{"formula": "Ir2ZnS4", "sg": "C2/m, No. 12", "xc": "DFT (r2SCAN)", "volume [Å³/atom]": 17}
{"formula": "Au2ScCsSb2", "sg": "P63/mmc, No. 194", "xc": "DFT (r2SCAN)", "shear modulus [GPa]": 13, "Young's modulus [GPa]": 37}
{"formula": "Li4V2O7", "sg": "P212121", "xc": "DFT (r2SCAN)", "formation energy [eV/atom]": -2.5}
{"formula": "Pt7Sc", "sg": "Fm-3m, No. 225", "xc": "DFT (r2SCAN)", "calculated band gap [eV]": 0.0}
{"formula": "MnNi2In2", "sg": "P-3m1", "case": "(11-20) surface", "xc": "DFT (r2SCAN)", "surface energy [J/m2]": 1.3}
{"formula": "Rb3Ba70B24O72P23", "sg": "P-3m1, No. 164", "xc": "DFT (r2SCAN)", "net magnetic moment [μB/atom]": 0.0}
{"formula": "Bi8W44Zr8Rb3(001) surface", "sg": "P4/mmm, No. 123", "xc": "r²SCAN+rVV10", "surface energy [J/m2]": 0.1}
{"formula": "HfZrFe4Si2", "sg": "P4/mmm", "case": "(100) surface, no spin", "xc": "DFT-PBEsol", "remark": "may be polar", "surface energy [J/m2]": 2.4}
{"formula": "ZnNi2Li3As3", "sg": "Amm2, No. 38", "xc": "r²SCAN+rVV10", "formation energy [eV/atom]": -0.5}
{"formula": "AlRuFe2ZrSc", "sg": "Cmc21, No. 36", "xc": "DFT (r2SCAN)", "volume [Å³/atom]": 16}
{"formula": "RbLi2Bi2SbTe3Se3", "sg": "Cm", "xc": "hybrid DFT (HSE06)", "calculated least direct gap [eV]": 1.67, "calculated band gap with spin-orbit coupling [eV]": 0.94}
{"formula": "AlIn2Tl3Se6", "sg": "I4/mcm, No. 140", "xc": "r²SCAN+rVV10", "net magnetic moment [μB/atom]": 0.0}
{"formula": "thorium ditelluride (ThTe2)", "sg": "P-62m, No. 189", "xc": "r²SCAN+rVV10", "formation energy [eV/atom]": -1.4}
{"formula": "Rh3CsO6", "sg": "Cmcm, No. 63", "xc": "DFT (r2SCAN)", "bulk modulus [GPa]": 61}
{"formula": "MnCuTe2", "sg": "I-42d, No. 122", "xc": "a learned potential, on a structure that the potential relaxed and DFT didn't", "volume by a learned potential, on a structure that it relaxed and DFT didn't [Å³ per atom]": 27.70, "formation energy by a learned potential, on a structure that it relaxed and DFT didn't [eV per atom]": -0.247, "energy above rivals by a learned potential, on a structure that it relaxed and DFT didn't [meV per atom]": 90}
{"formula": "Al3Y8AsO19", "sg": "P21, No. 4", "xc": "DFT (r2SCAN)", "density [g/cm³]": 4.76, "cohesive energy [eV/atom]": 6.73}